DFT results

## a free-standing (001) film of 6 cation layers cut from polar orthorhombic (Pca21) HfO2, polar axis c, with 2 H2O taken up on each face per 26 Å² cell, faces named by its polarization as cut
r2SCAN+rVV10 results
remark: not checked against measurements; the film left that phase as it relaxed, and what it became depends on the search
excess stress per face along the cell's 5.01 Å edge (positive if tensile): -7.31 N/m
excess stress per face perpendicular to the cell's 5.01 Å edge (positive if tensile): -7.99 N/m
magnitude of the shear excess stress per face along the cell's 5.01 Å edge: 0.10 N/m